Calculated properties

[PBEsol] Ru(0001) covered by a quarter monolayer of hcp-hollow O in a (2×2) structure, band of the symmetric Ti-N stretch of N bonded to two C and Ti (one mode per cell) at the reacting site after the step Ti(NMe2)4 → Ti(NMe2)3* + NMe2*, cell area 1.0 nm² (remark: not checked against measurements; the product may have lower forms): IR intensity per cell with the field normal to the surface = 3.6 km/mol
[HSE06 ΔSCF on r2SCAN+rVV10 geometries] bare (10-10) face of GaN, surface N atom (bonded to 3 Ga, and to Zr of the adsorbate; 0.1 Å below the adsorbate-free surface's top heavy atom; one of 2 alike) beside intact adsorbed ZrCl4, surface coverage 1.01 nm⁻² (remark: its lab check passed, but had no case like this): N 1s core-level binding energy (CLBE, from the surface's pre-adsorption vacuum level, aligned to one measured peak) = 401.84 eV, nitrogen 1s core-electron binding energy shift (ΔCEBE) from the same level in the substrate = 0.05 eV
[r2SCAN on r2SCAN+rVV10 geometries] bare (0001)-oriented β-Si3N4 surface, surface Si atom (bonded to 3 N, and to C of the adsorbate; 0.2 Å below the adsorbate-free surface's top heavy atom; one of 2 alike) beside reacted GaEt3 (split into C2H5Ga (on N) and 2 × C2H5 (on Si)), surface coverage 0.67 nm⁻² (remark: the surface is metastable, as it has a lower form; other products may be lower): ground-state Bader charge of Si = 2.96 e, Bader charge on core-ionised Si, counting the hole's positive charge = 2.53 e
[r2SCAN+rVV10] amorphous SiO2 with 4.1 OH per nm², band of the Si-O stretch of O bonded to Hf and Si (mixed with the Si-O stretch of OH bonded to Si; the higher in wavenumber of 2 such; one mode per cell) at the reacting site after the step O-H* + O-Hf(C5H5)(NMe2)2* → (O)2Hf(C5H5)(NMe2)* + HNMe2 (earlier: HfCp(NMe2)3 binds at O-H and loses NMe2 as HNMe2), 1.5 nm² cell (remark: such values missed their lab check in r2SCAN+rVV10; one small patch, and a learned potential made the glass; the product may have lower forms): ν̃_harm = 1020 cm-1, harmonic wavenumber after deuteration (H → D) = 1019 cm-1
[RPBE on r2SCAN geometries] gold (Fm-3m), substitutional Fe (Fe_Au) (remark: not checked against measurements): Fe defect formation energy (reference: elemental bulk Fe) = 0.50 eV
[HSE06] interstitial O near the interface of Al2O3 on 4H-SiC(0001), 5.2 Å into the amorphous Al2O3 from interface 2, the C face, (000-1), of 4H-SiC against Al2O3, bonded to 2 Al at charge 0, bonded to 3 Al at charge -2 (remark: one site in one model; the defect moves or rebonds away from this site; its depth differs with its charge; this method missed its lab check): thermodynamic transition level ε(0/-2) relative to the 4H-SiC valence band maximum = 0.24 eV, 0/-2 transition level below the CBM of 4H-SiC = 2.89 eV, (0/-2) charge transition level above the VBM of amorphous Al2O3 = 2.22 eV, conduction band minimum of amorphous Al2O3 minus the (0/-2) charge transition level = 3.22 eV
[HSE06 on r2SCAN geometries] amorphous In-Ga oxide (In:Ga = 1:2), O atom (bonded to 3 Ga at 1.83 to 2.13 Å), defect-free, quenched sample 7 (remark: such values missed their lab check; a learned potential made the glass): ¹⁷O QCC (C_Q) = 5.89 MHz
[r2SCAN on r2SCAN+rVV10 geometries] amorphous Nb2O5, reaction Nb-O + HCl → Nb-Cl + H-O of one molecule with one Nb-O bond, at one 1.9 Å bond picked as typical, with the attacked Nb bonded to 6 O, and the leaving O to 3 Nb at angles of 106° and 131° to the bond (remark: the same calculation in r2SCAN+rVV10 missed its lab check on reaction energies; a learned potential made the glass; other bonds change too; the search is unsure in glasses with a metal; the molecule falls apart with no barrier; the attacked bond doesn't fully break; includes a lasting rearrangement of the glass): reaction energy relative to the gas-phase molecule and the pristine glass (negative = exothermic) = 0.59 eV